Calculated properties

| Formula | Symmetry | System | Functional | Ti-site substitutional solution enthalpy of Lu [eV] | Ti-site substitutional solution enthalpy of Lu at solute saturation [eV] | Volume change per Lu atom substituting for Ti [Å^3] |
|---|---|---|---|---|---|---|
| Ti$_3$SiN | Cmcm, orthorhombic | dilute limit of Lu doping | r²SCAN | 0.34 | 1.12 | 8.3 |